Calculated properties

ZnCdSn2O6 [R3] by PBE → bulk modulus B0 129 GPa
MoSiC2 [R3m] by MACE-MPA-0 (machine-learned potential) → bulk modulus B0 165 GPa